{"compound": "Rh", "space_group": "Fm-3m", "system": "cleavage through a sheet of Ir on Rh sites in the (111) plane, 4.0 Ir per nm² or 1 per 4 primitive cells of the plane, neutral cell, cut between atomic planes 2.19 Å apart", "method": "DFT (r2SCAN)", "remark": "this method missed its lab check", "change in relaxed cleavage energy per iridium atom (energy of segregation from the crystal to the cleaved surface, negative means embrittlement) [eV]": 0.12, "relative change in relaxed work of separation with respect to the pure crystal [%]": 1.7}